{"compound": "Mg3W5Ag2", "space_group": "Cmme", "method": "r²SCAN", "density [g/cm³]": 11.88, "energy above competing phases [meV/atom]": 109, "cohesive energy [eV/atom]": 5.05, "states at Fermi level [per eV per atom]": 0.33}
{"compound": "TiNbMn2", "space_group": "Fm-3m", "system": "double counting: fixed, bands: r2scan, kelvin: 600", "method": "r²SCAN+DMFT at 600 K with a fixed double counting, paramagnetic", "paramagnet's gap by DMFT [eV]": 0.0, "mass enhancement by DMFT": 1.26, "electronic heat capacity coefficient γ by DMFT, per formula unit [mJ/(mol K²)]": 12.4, "paramagnet's largest lasting local moment along one axis by DMFT [μB]": 0.18, "largest instantaneous local moment along one axis by DMFT [μB]": 1.77}
{"compound": "FeO", "space_group": "C2/c", "method": "r²SCAN+U", "lead of the best altermagnetic order over the best other [meV per magnetic atom]": -25.6}
{"compound": "C3Ge3Sb2", "space_group": "P-3m1", "method": "r²SCAN+rVV10", "formation energy [eV per atom]": 0.16}